Simulation summary

r2SCAN+rVV10 predicts that trigonal Si3N4(10-10) on a rhombohedral ZnSnF6(01-12) substrate has an interface separation energy of 1.81 J m⁻², a shortest film–substrate distance of 1.59 angstrom and an interface dipole barrier of -1.29 eV.